{"compound": "orthorhombic NaO4Cl", "space_group": "Cmcm, orthorhombic", "method": "PBE0@PBE", "computed Eg (direct) [eV]": 8.810}
{"compound": "lithium hexafluoroaurate", "space_group": "R-3, rhombohedral", "system": "biaxially strained by +1.6% in the (0001) plane", "method": "HSE06@PBE", "computed Eg (direct) [eV]": 4.381}
{"compound": "niobia", "space_group": "Pmm2, orthorhombic", "method": "WC", "computed Eg (direct) [eV]": 2.075, "expt.": "Nb2O5 (orthorhombic, Pbam): band gap 3.5 eV"}
{"compound": "LiZnP", "space_group": "F-43m", "system": "-0.5% uniaxial strain along [001]", "method": "HSE06@PBE", "computed Eg (direct) [eV]": 2.670}
{"compound": "Sc2GaAlO6", "space_group": "P-6m2, hexagonal", "system": "biaxially strained by -1.5% in the (10-10) plane", "method": "DFT-LDA", "computed Eg (direct) [eV]": 3.467}
{"compound": "In2Ga6Se5S3", "space_group": "P3m1, trigonal", "system": "at p = 1 GPa", "method": "HSE06@PBE", "computed Eg (direct) [eV]": 1.480}
{"compound": "In3Ga2P2As3", "space_group": "R3m", "method": "PBE0", "computed Eg (direct) [eV]": 1.438}
{"compound": "In2GaScN4", "space_group": "P3m1", "method": "B3LYP", "computed Eg (direct) [eV]": 2.408}
{"compound": "Sc3Al2BN6", "space_group": "P3m1, trigonal", "method": "PW91", "computed Eg (direct) [eV]": 2.681}
{"compound": "ScAl2N3", "space_group": "P3m1, trigonal", "method": "GW (G0W0@PBEsol)", "computed Eg (direct) [eV]": 4.295}
{"compound": "tetragonal lead titanium oxide", "space_group": "P4mm, tetragonal", "system": "-1.2% axial strain in the [100] direction", "method": "GW (G0W0@PBE)", "computed Eg (direct) [eV]": 4.308}
{"compound": "ScCl3", "system": "sheet, on the lattice of FeCl3", "method": "HSE03", "computed Eg (direct) [eV]": 5.000}
{"compound": "Ba2SrHf3O9", "space_group": "P4/mmm, tetragonal", "method": "PBE0@PBE", "computed Eg (direct) [eV]": 6.328}
{"compound": "SnZrO3", "space_group": "R3m, rhombohedral", "system": "+1% biaxial (0001) strain at constant perpendicular cell length", "method": "PBE+D3(BJ)-ATM", "computed Eg (direct) [eV]": 2.785}
{"compound": "HfZr2O6", "space_group": "Immm, orthorhombic", "method": "HSE06@PBE", "computed Eg (direct) [eV]": 5.571}
{"compound": "Al2PAs", "space_group": "P-4m2", "system": "+1.2% biaxial strain in the (001) plane", "method": "PBE+D3", "computed Eg (direct) [eV]": 1.479}